hexagonal B2Be2CaLu in P-6m2, No. 187 by r2SCAN => E_form -0.1 eV/atom
orthorhombic GeHfIr in Pnma, No. 62, element: Ge by PBEsol, harmonic => lowest non-acoustic phonon frequency at Γ using the PBEsol functional (negative values denote imaginary modes) 71 cm^-1, highest Γ-point phonon frequency without LO-TO splitting (PBEsol) 270 cm^-1, minimum phonon wavenumber over wave vectors that double the unit cell (DFT-PBEsol, negative when imaginary) 51 cm^-1, largest imaginary phonon frequency from PBEsol (shown as negative, 0 if none) 0 cm^-1, ω_max (PBEsol phonons) 272 cm^-1, PBEsol mean phonon frequency ⟨ω⟩ 149 cm^-1